DFT results

KGeH3 (P21/m)
functional: MVS
electron effective mass: 0.60 m_e

Bi4Sb2Se4S2Te3 (P-1)
functional: r2SCAN meta-GGA
electron effective mass: 0.16 m_e

Sb2STe2 (Pm)
functional: HSE06+D3
electron effective mass: 0.14 m_e

Co4P4TeSe3 (Pc)
functional: HSEsol
electron effective mass: 1.13 m_e